ZnAl2O4 spinel (space group Fd-3m) | HSE | theoretical bandgap: 6.0 eV